Simulation summary

compound; symmetry; functional; E_form [eV per atom]
BaCa2MgO; P4/mmm, No. 123; DFT-r2SCAN; -1.17
BePb2SSe2; P-3m1, No. 164; DFT-r2SCAN; -0.46
Al3PAs2; P3m1; DFT-r2SCAN; -0.66
Be2ZnHgSe4; I-4, No. 82; DFT-r2SCAN; -0.72